crystal  space group  system  method  result
lithium metagermanate (Li2GeO3)  Cmc2_1  -  HSE06 hybrid DFT  magnetic moment per atom 0.00 μB/atom
Ni2Be  I4/mmm  (101) facet  r2SCAN meta-GGA  E_vac − E_F 4.57 eV
LaPt2Zn4  P4_2/mnm  (301) facet  r2SCAN meta-GGA  E_vac − E_F 3.58 eV
Ga4SnO8  C2/m  -  G₀W₀@r2SCAN (with r2SCAN's spin-orbit coupling added)  theoretical lowest direct G₀W₀ quasiparticle gap including SOC 4.78 eV; theoretical E_g,dir − E_g (G0W0+SOC) 0.06 eV